Simulation summary

| formula | symmetry | system | functional | theoretical smallest direct gap [eV] |
|---|---|---|---|---|
| Ca3MgF8 | Immm | - | r2SCAN meta-GGA | 7.530 |
| MgHgSe2 | P-4m2 | - | RS-DDH | 1.374 |
| trigonal Sn₂PtS₆ | P-3m1, No. 164 | lattice parameters set to Sn₂PtSe₆ values | HSE06 hybrid DFT | 1.961 |
| tetragonal HgZn₄S₅ | I-4, No. 82 | +1.6% isotropic strain within the (001) plane | HSE06 hybrid DFT | 2.459 |